First-principles data

Calculations on trigonal Nb18Sb11Te31 [P3m1] with r2SCAN+rVV10 yield an energy above competing phases of 7 meV/atom and a states at Fermi level of 0.11 per eV per atom.
With r²SCAN, we obtain for hexagonal HfTiNbSnB5 [P-6m2] an energy above competing phases of 81 meV/atom and a states at Fermi level of 0.22 per eV per atom.
Calculations on cubic La3SbN [Pm-3m] with r²SCAN yield an energy above competing phases of 44 meV/atom and a states at Fermi level of 0.77 per eV per atom.
Calculations on monoclinic Sr2AuO3 [C2/m] with r2SCAN+rVV10 yield an energy above competing phases of 74 meV/atom.
With r²SCAN, we obtain for tetragonal HfPd2Zn [I4/mmm] an energy above competing phases of -1 meV/atom and a states at Fermi level of 0.27 per eV per atom.
Calculations on monoclinic Cs11NaMg2Ge16 [P21] with r²SCAN yield an energy above competing phases of 29 meV/atom.
Calculations on monoclinic Al2O3 [C2/c] with r²SCAN yield an energy above competing phases of 32 meV/atom.
With r²SCAN, we obtain for trigonal Zr9Be8PbSi8Bi [P3m1] an energy above competing phases of 29 meV/atom.
With r2SCAN+U, we obtain for VWO5 [P212121] an energy above competing phases of 44 meV/atom.
With r2SCAN+rVV10, we obtain for hexagonal Nb3W2Si3C [P63/mcm] an energy above competing phases of -11 meV/atom and a states at Fermi level of 0.54 per eV per atom.
Calculations on monoclinic Al5Si18C20PN4 [Pm] with r²SCAN yield an energy above competing phases of 45 meV/atom.
With r²SCAN, we obtain for hexagonal Hf5Ge3Si [P63/mcm] an energy above competing phases of 38 meV/atom and a states at Fermi level of 0.38 per eV per atom.